DFT (PBE) gives ScCoNiSi3 in I4/mmm a net magnetic moment of 0.00 μB per atom.
PBE+U predicts that EuPt₂S₃ in P4₁2₁2, no. 92 has a volume of 23.5 Å³ per atom.
rigid-ion Morse (force field) predicts that anatase-type SnO₂ in I4₁/amd, no. 141 (ε_biax = +1.2% in the (001) plane) has an energy relative to the unstrained cell of 4.264 meV/atom and a mean in-plane stress, positive in tension of 4.243 GPa.
revPBE predicts that Al₃B₂P₃Sb₂ in R3m, no. 160 (under 4 GPa) has a density of states within about 0.2 eV of the Fermi level of 0.112 states/eV per atom.
PET-OMat-S (machine-learned potential) gives Ni₂CuSn in Amm2, no. 38 (remark: without LO-TO splitting) a highest zone-center phonon frequency of 243 cm⁻¹.
PBE+D3(BJ) predicts that LuAgH₂F₂ in R3m, no. 160 has a volume of 14.1 Å³ per atom.
HSE06@PBE predicts that CdSnO2 in P4mm has a calculated band gap of 1.12 eV.
DFT-LDA predicts that NaCl-type YBi has a density of states within about 0.2 eV of the Fermi level of 0.146 states/eV per atom, a shear modulus (Hill average) of 37.04 GPa, a Young's modulus (Hill average) of 93.03 GPa, an elastic constant C11 of 157.8 GPa, an elastic constant C12 of 16.35 GPa and an elastic constant C44 of 23.29 GPa.
DFT (PBEsol) gives Cs₂AuSbCl₆ in P4/mmm, no. 123 (under 3 GPa) a change in volume of -8.680 %.
PET-OMat-S+D3(BJ) (machine-learned potential) predicts that TaNbV₂O₁₀ in Pm, no. 6 has a lowest optical phonon at the zone centre (negative if imaginary) of -418.7 cm⁻¹.
DFT (PBE) gives La3YO6 in P3m1 (-0.5% biaxial strain in the (0001) plane) a volume of 15.9 Å³ per atom.
DFT-LDA gives FeCo₂NiB₄ in Pm, no. 6 (ε_biax = +1% in the (010) plane) (remark: doubtful) a density of states within about 0.2 eV of the Fermi level of 0.270 states/eV per atom.